Compound & Space group & System & Method & Remark & Result & observed \\
\hline
tetragonal Co-Cu-Al compound CoCu$_3$Al$_4$ & P4/mmm, tetragonal & - & WC & - & density of states within about 0.2 eV of the Fermi level 0.330 states/eV per atom; spin polarisation near the Fermi level -11.98 %; largest spin moment on one atom 0.249 μB & - \\
MgTiAuAg & F-43m & (110) surface, 4.6 Å film & GAM & doubtful: it includes the strain energy of another functional's geometry & surface energy 1.2 J/m2 & - \\
monoclinic C$_2$HfMo$_2$N$_2$Ta & C2/m, monoclinic & - & PET-MAD-S 1.6 (machine-learned potential) & - & shear modulus (Hill average) 136.4 GPa; Young's modulus (Hill average) 351.0 GPa; highest zone-centre vibration of the computed cell 663.8 cm⁻¹; Poisson's ratio (Hill average) 0.287; longitudinal speed of sound in a polycrystal 6.277 km/s; transverse speed of sound in a polycrystal 3.433 km/s & - \\
orthorhombic BFS & Amm2, orthorhombic & - & r2SCAN0 & - & theoretical widest gap near the Fermi level 4.622 eV; theoretical gap between filled and empty levels 4.622 eV & - \\
trigonal Al$_2$Ga$_2$NP$_3$(11-20) & P3m1, trigonal & film 9.2 angstroms in thickness & SCAN+rVV10 & - & ionization potential 5.6 eV & - \\
rhombohedral strontium scandium bismuth oxide (Sr$_2$ScBiO$_6$) & R-3, rhombohedral & (11-20) slab, film 5.8 angstroms in thickness & HSE06 & - & electron affinity 3.3 eV & - \\
Ca2Au3InAl4 & P-4m2 & Ge substituting for In, 1 in 4 & r2SCAN+SOC & - & substitution energy -0.1 eV & - \\
monoclinic lanthanum oxyorthosilicate & - & Ti replacing La (8-fold site), 1 of 8 replaced & HSE06 & - & theoretical widest gap near the Fermi level 3.449 eV; theoretical gap between filled and empty levels 3.449 eV; net spin moment of the cell 1 μB & La2SiO5 (P21/c): optical gap = 4.94 eV (undoped, indirect-allowed Tauc plot, diffuse reflectance) \\
rhombohedral cobalt gold antimonide (Co$_3$AuSb$_{12}$) & R-3, rhombohedral & neutral Co-on-Sb antisite defect (next to 1 Au, 1 Co and 2 Sb), pure-element reservoirs, 32-atom supercell & r2SCAN+rVV10 & doubtful: it includes the strain energy of another functional's geometry & formation energy 1.7 eV & - \\
orthorhombic titanium monosilicide(010) & Cmcm, orthorhombic & film 14.0 angstroms in thickness & HSE12s & - & work function 3.5 eV & - \\
tetragonal calcium cobalt silicide (CaCo$_2$Si$_2$) & I4/mmm, tetragonal & (100) slab, film 5.8 angstroms in thickness & HSEsol & - & work function 4.0 eV & - \\
K5H3F2 & C2/m & (100) surface, 11.1 Å film & PBEsol & - & electron affinity 0.9 eV & - \\
tetragonal Al$_2$Fe$_2$Ir$_2$TiZr & P-4m2, tetragonal & neutral Ir vacancy, pure-element reservoirs, 32-atom supercell & r2SCAN+rVV10 & doubtful: a missing or small moment may come from starting with too little spin, or none & formation energy 3.9 eV & - \\
rhombohedral titanium carbide (Ti$_4$C) & R-3m, rhombohedral & (10-11) slab, film 7.7 angstroms in thickness & PBEsol & - & surface energy 2.3 J/m2 & - \\
rhombohedral Mg-Ag-Sn compound Mg$_8$Ag$_6$Sn(0001) & R-3, rhombohedral & film 11.2 angstroms in thickness & LDA & doubtful & density of states within about 0.2 eV of the Fermi level 0.337 states/eV per atom & - \\
orthorhombic ruthenium silicide (Ru$_5$Si$_3$) & Pbam, orthorhombic & Co replacing Ru (next to 7 Ru and 6 Si), 1 of 20 replaced & BLYP & doubtful: it includes the strain energy of another functional's geometry & substitution energy -0.3 eV & - \\